Computed values

hydroxylated anatase TiO2(001), with 4.7 terminal OH per nm², surface O atom (bonded to O and 3 Ti; 2.0 Å below the adsorbate-free surface's top heavy atom) beside reacted XeF2 (split into Xe (with no bond to the surface) and 2 × F (on Ti)), coverage 0.78 per nm² / r2SCAN ΔSCF on r2SCAN+rVV10 geometries (remark: its lab check passed, but had no case like this; the real surface's full reconstruction is left out; other products may be lower) / BE(O 1s) relative to E_vac of the surface prior to adsorption (single-line experimental calibration) 538.19 eV / O 1s CLS relative to the substrate component 2.54 eV / initial-state term of ΔEB(O 1s) relative to the substrate line 2.02 eV / final-state (screening) contribution to the O 1s binding energy shift from the substrate line 0.52 eV
Al₂O₃(0001) (α phase, clean surface), surface O atom (bonded to 3 Al, and to Ti of the adsorbate; level with the adsorbate-free surface's top heavy atom; O-Al 1.80 to 2.00 Å, O-adsorbate Ti 2.17 Å) beside intact adsorbed TiI4, coverage 0.73 per nm² / PBEsol ΔSCF on r2SCAN+rVV10 geometries (remark: its lab check passed, but had no case like this; partly dissociated, with a bond stretched by over 18%; at best metastable, as a reacted form is lower) / BE(O 1s) relative to E_vac of the surface prior to adsorption (single-line experimental calibration) 536.07 eV / O 1s CLS relative to the substrate component 0.60 eV